First-principles data

With PET-OMat-S (machine-learned potential), we obtain for monoclinic Cs₂AsP₂ (space group #12) (remark: doubtful: the cell and its end members may not have kept one structure) an E_mix (ref. Cs₂As₃ and Cs₂P₃, both Fmmm) of 19.32 meV atom⁻¹.

With PET-OMat-S (machine-learned potential), we obtain for orthorhombic Cs₂As₂P (space group #69) (remark: doubtful: the cell and its end members may not have kept one structure) an E_mix (ref. Cs₂As₃ and Cs₂P₃, both Fmmm) of 18.50 meV atom⁻¹.

With PBEsol+D3(BJ), we obtain for Cs4AsP5 (space group Cm) (remark: doubtful: the cell and its end members may not have kept one structure) an E_mix (ref. Cs₂As₃ and Cs₂P₃, both Fmmm) of 11.53 meV atom⁻¹.